DFT results

RaSeS2 (space group P-421m)
functional: HSE06 hybrid DFT
calculated band gap: 2.32 eV

La2Ir4ZnAs3 (space group P-4m2)
functional: r2SCAN meta-GGA
resistivity times mean free path along worst axis: 45.5 ×10⁻¹⁶ Ω m²

ordered W0.75Mo0.25SeS (space group P-6m2)
functional: r2SCAN+rVV10
elastic constant (C11): 225 GPa
elastic constant (C12): 51.0 GPa
elastic constant (C13): 10.6 GPa
elastic constant (C33): 48.9 GPa
elastic constant (C44): 15.9 GPa

CrZnAl2 (space group I4/mmm)
functional: r2SCAN meta-GGA
nearest neighbours (Al–Al): 2.70 Å
nearest neighbours (Cr–Zn): 2.70 Å

Ga2TeSeS (space group Cc)
functional: r2SCAN+rVV10
calculated least direct gap: 1.80 eV
calculated band gap with spin-orbit coupling: 1.74 eV

Bi5CuS8 (space group F-43m)
functional: HSE06 hybrid DFT
calculated band gap: 1.75 eV

NaPd5As2 (space group Immm)
functional: r2SCAN meta-GGA
quadrupole coupling size (As): 86.6 MHz
highest NQR line (As): 45.6 MHz

Ta3Nb4Pd (space group Pmmm)
functional: r2SCAN meta-GGA
volume: 17.6 Å³/atom